First-principles data

| Crystal | Space group | Case | Method | Result |
|---|---|---|---|---|
| SnC | P42/mnm | +1% uniaxial strain along [001], other dimensions held | r2SCAN meta-GGA | lowest optical phonon frequency at Γ (imaginary shown as negative) 51.00 cm⁻¹ |
| orthorhombic SrCaMgAsSb | Cmc21 | - | PET-OMAD-S (machine-learned potential) | lowest optical phonon frequency at Γ (imaginary shown as negative) 58.22 cm⁻¹; mean κ_lat (T = 300 K) 2.018 W m-1 K-1; κl,avg (300 K, no isotope scattering) 2.031 W m-1 K-1 |
| CuCd2GaSe4 | I-4 | -3.6% biaxial strain in the (110) plane | r2SCAN meta-GGA | lowest optical phonon frequency at Γ (imaginary shown as negative) 42.78 cm⁻¹ |
| tetragonal Sc2HfCu | P4/mmm | -1% uniaxial strain along [001] | MACE-MPA-0 (machine-learned potential) | lowest optical phonon frequency at Γ (imaginary shown as negative) 98.43 cm⁻¹ |